{"formula": "Zn atom inserted into amorphous Ni50Zr50", "case": "relaxed from the largest voids, mean over sites", "xc": "DFT-r2SCAN", "remark": "a learned potential made the glass", "Bader charge of Zn at the saddle point of the lowest-barrier hop [e]": -0.58, "Bader atomic volume of Zn at the saddle point of the lowest-barrier jump [Å^3]": 16.9, "atomic magnetic moment of Zn at the saddle of the minimum-barrier hop [Bohr magnetons]": 0, "d_min(Zn–X), X = any atom, at the lowest-energy-barrier saddle point [Å]": 2.33}
{"formula": "fluorinated wurtzite ZnO(10-10), with 11.9 F per nm²", "case": "surface Zn atom (bonded to 2 O and 2 F, and to O of the adsorbate; 2.6 Å below the adsorbate-free surface's top heavy atom) beside intact adsorbed acetic acid, coverage 0.75 per nm²", "xc": "r2SCAN on r2SCAN+rVV10 geometries", "remark": "the surface is metastable, as it has a lower form", "Q_Bader of Zn (ground state) [e]": 1.37, "QTAIM charge of Zn in the presence of the core hole, including the hole's charge [e]": 1.98}
{"formula": "CNTi2", "sg": "I4_1/amd, tetragonal", "case": "interstitial zinc (Zn_i), an ordered alloy", "xc": "DFT-r2SCAN", "Zn Bader charge [e]": 0.66, "atomic magnetic moment of zinc [Bohr magnetons]": 0, "defect relaxation volume [Å^3]": 19.3, "d_min(Zn-N) [Å]": 1.92, "d_min(Zn-C) [Å]": 1.94, "d_min(Zn-Ti) [Å]": 2.22}